We ran DFT (r2SCAN) on boron monoarsenide (BAs) (F$\bar{4}$3m) (in uniaxial strain normal to (100), lateral lattice held) and found that its normal stress σ along the in-plane [010] direction at the highest point of the stress-strain curve (σ > 0 in tension) is 1.79 GPa, its in-plane normal stress perpendicular to [010] at maximum stress (tension positive) is 1.79 GPa, its shortest interatomic distance d(B–As) at the highest stress for pairs that were neighbours before straining is 2.32 Å and its maximum B–As bond length at peak stress (bonds as defined in the unstrained crystal) is 2.32 Å.